{"formula": "C15 Laves phase BaPd₂", "sg": "Fd-3m", "case": "structure optimized with r2SCAN", "xc": "r2SCAN + Boltzmann transport with a constant mean free path", "remark": "this method missed its lab check; the mean Hall coefficient's sign depends on the scattering that is assumed", "low-field ordinary Hall constant at 295 K (positive if hole-like) [×10⁻¹⁰ m³/C]": -35.2}
{"formula": "free-standing (100) slab of tetragonal (P42/nmc) ZrO₂ with 8 cation layers", "case": "top and bottom surfaces each with 1 additional O bonded as peroxide per 37 Å² in-plane cell, indices in the 3.6 × 3.6 × 5.2 Å basis", "xc": "one-shot HSE06 on r2SCAN+rVV10 orbitals and geometries", "remark": "this method missed its lab check; it may have no barrier to the lower form; only metastable; the k-mesh can miss a band edge", "mean bulk-based ionization potential (IP) of the top and bottom surfaces [eV]": 7.67}
{"formula": "1L ZrS₂ on 1L GaSe in parallel orientation with AbbA BcA registry", "case": "stacking notation starts at the bottom, capitals mark anions, common in-plane lattice imposed on the layers", "xc": "DFT (LDA)", "remark": "not checked against measurements", "interlayer distance between facing atomic planes [Å]": 2.929, "out-of-plane potential difference (top minus bottom, in vacuum) [mV]": -104.3, "interlayer shear mode of rigid layers [cm-1]": 17.5, "rigid-layer compressional mode frequency [cm-1]": 36.1}
{"formula": "Ba2Pd", "sg": "Pnma", "case": "r2SCAN structure, axes b < a < c", "xc": "PBEsol + Boltzmann transport with a constant relaxation time", "remark": "the same calculation in r2SCAN missed its lab check on Hall coefficients for a constant mean free path; so anisotropic that a polycrystal's value can lie far from the mean", "ordinary RH (B ∥ a, B → 0, 295 K) [×10⁻¹⁰ m³/C]": 34.9, "low-field ordinary Hall constant at 295 K for a field applied along the b direction (positive if hole-like) [×10⁻¹⁰ m³/C]": 12.1, "normal Hall coefficient at 295 K in a weak magnetic field parallel to c (negative for n-type conduction) [×10⁻¹⁰ m³/C]": 11.9, "directional mean of the ordinary Hall coefficient for ωcτ ≪ 1 at 295 K (RH < 0 for electrons) [×10⁻¹⁰ m³/C]": 19.6}
{"formula": "individual Ni atom on a free-standing 1H-WSe₂ membrane with a defect cut from its upper face by removing one W and three Se atoms bonded to it", "case": "landing site when arriving from above", "xc": "r2SCAN+rVV10", "remark": "this method missed its lab check", "z (mid-plane of the sheet = 0) [Å]": 0.19}
{"formula": "initially adsorbate-free W(110) slab with O added at an areal density of 1.2 nm⁻²", "case": "recoil ejection of O from the surface, PKA: outermost O with 3 O–W bonds to the surface, direction: outward normal, cell: 0.85 nm², temperature: 0 K", "xc": "PBEsol on r2SCAN geometries", "remark": "the same calculation in r2SCAN missed its lab check on differences between elements' cohesive energies", "neutral O removal energy at frozen geometry [eV]": 7.91}
{"formula": "Hf2 Ni2 Sn1", "sg": "P4/mbm", "case": "structure optimized with r2SCAN", "xc": "HSE06 + Boltzmann transport with a constant relaxation time", "remark": "the same calculation in r2SCAN missed its lab check on Hall coefficients for a constant mean free path; so anisotropic that a polycrystal's value can lie far from the mean", "ordinary RH (B ∥ a, B → 0, 295 K) [×10⁻¹⁰ m³/C]": 2.52, "normal Hall coefficient at 295 K in a weak magnetic field parallel to c (negative for n-type conduction) [×10⁻¹⁰ m³/C]": 14.4, "directional mean of the ordinary Hall coefficient for ωcτ ≪ 1 at 295 K (RH < 0 for electrons) [×10⁻¹⁰ m³/C]": 6.47}
{"formula": "the reaction CH3CH* → CH3* + CH* on Mo(321)", "xc": "harmonic transition-state theory on r2SCAN+rVV10//rev-vdW-DF2", "remark": "the same calculation in rev-vdW-DF2 missed its lab check on barriers", "decadic logarithm of the forward rate coefficient in s⁻¹ at 200 °C": 4.8, "decadic logarithm of the forward rate coefficient in s⁻¹ at 300 °C": 6.2, "decadic logarithm of the forward rate coefficient in s⁻¹ at 400 °C": 7.3, "log10 of the reverse reaction rate per site in s⁻¹ at unit coverages and 300 °C": -3.4}
{"formula": "clean Cu₂O(111) surface", "case": "ordered monolayer of the amine C8H19N (R-NH2 → RNH2*, R = octyl), surface density 3.23 molecules per nm², 1 in each cell", "xc": "optB88-vdW on rev-vdW-DF2 geometries", "remark": "not checked against measurements; a non-stoichiometric surface may be more stable; includes a rearrangement of the surface", "energy of reaction per attached molecule starting from the unfunctionalised substrate and the gas (negative if downhill) [eV]": -2.56}
{"formula": "perovskite SrTiO₃:Ca (4 Ca_Sr per 8 f.u.)", "case": "one quasi-random cell, (001) film clamped to the lattice of SrMoO3, space group Pm, pseudocubic axes a ≤ b", "xc": "r2SCAN+rVV10", "remark": "not checked against measurements; the perovskite cell's tilts and polarity may come from its cation order; for one orientation of the dopants; the cell is polar, so this may be a frozen ferroelectric's response; omits the quantum motion that keeps real SrTiO3 non-polar; includes local shifts around the defects", "point-charge polarization with formal ionic charges [μC/cm2]": 36.6}
{"formula": "reaction HI* + O* → OH* + I* on Cu(111)", "xc": "rev-vdW-DF2", "remark": "this method missed its lab check; probably too high; no saddle, as the path falls straight to the products; the top lies below the separated reactants or products", "barrier along the proposed path, relative to the separately adsorbed reactants [eV]": -0.15}
{"formula": "Cu_2 cluster adsorbed on Ta(110)", "case": "energetically best arrangement flat on the substrate", "xc": "r2SCAN+rVV10", "d_min(Cu-Cu) in the cluster [Å]": 2.57, "shortest interatomic distance to Ta in the surface [Å]": 2.55, "sum of the Bader charges of the cluster atoms [e]": -0.85, "total Hirshfeld spin moment of the cluster [μ_B]": 0.0, "binding energy of the cluster to the surface, relative to the free cluster in the same frozen geometry (positive if bound) [eV]": 6.45}
{"formula": "gas-phase OH⁺ formation via e⁻ + HfF₃(OH) → HfF₃ + OH⁺ + 2e⁻", "xc": "PBE0-D3(BJ)//ωB97X-D3(BJ)", "remark": "not checked against measurements", "thermochemical onset at 0 K [eV]": 18.57}
{"formula": "interstitial C near the SiO₂/4H-SiC interfaces on both polar faces", "case": "6.1 Å into the 4H-SiC from interface 2, the C face, (000-1), of 4H-SiC against SiO2, bonded to 1 C + 2 Si at charge +2, bonded to 4 Si at charge -2", "xc": "TASK", "remark": "one site in one model; the same calculation in HSE06 missed its lab check", "Fermi level above the 4H-SiC VBM at which charge states +1 and 0 have equal formation energy [eV]": 1.37}
{"formula": "AbC AcB-stacked antiparallel bilayer PtSe₂", "case": "1 GPa pressure applied perpendicular to the layers, first letter is the lowest site, anion sites in capitals", "xc": "r2SCAN+rVV10", "remark": "not checked against measurements", "interlayer distance between facing atomic planes [Å]": 2.833, "out-of-plane potential difference (top minus bottom, in vacuum) [mV]": 98.3, "interlayer shear mode of rigid layers [cm-1]": 19.3, "rigid-layer compressional mode frequency [cm-1]": 30.7, "electrostatic potential offset Δφ of the upper layer relative to the lower (averaged over atomic positions) [mV]": 86.7, "electron transfer from the bottom layer to the top layer [×10¹² cm⁻²]": -3.71}
{"formula": "asymmetric 21.8° grain boundary (1 -5 3)/(1 -17 5) (Σ21) in CsCl-type IrAl", "xc": "LAK + Landauer transport", "remark": "the same calculation in r2SCAN missed its lab check on pure metals' clean boundaries; may not be converged", "specific resistance [fΩ m²]": 7.96, "electron reflection coefficient R (mean), (1 -5 3) side incidence [%]": 69.5, "electron reflection coefficient R (mean), (1 -17 5) side incidence [%]": 69.2, "Landauer G/A [×10¹⁵ S/m²]": 0.08709}